Compound; System; Theory; Remark; Energy of the proposed path's top above the adsorbed reactant [eV]
the reaction Mo(cyclo[C(CHCH3)CHCHCHCHCH])* → Mo* + cyclo[C(CHCH3)CHCHCHCHCH]* on Mo(321); -; rev-vdW-DF2; "this method missed its lab check; no saddle, as the path falls straight to the products"; 0.22
reaction Ru(dmpd)* → Ru* + dmpd* on Ru(10-11); dmpd: 2,4-dimethylpentadienyl; optB88-vdW//rev-vdW-DF2; "the same calculation in rev-vdW-DF2 missed its lab check; no saddle, as the path falls straight to the products"; 0.47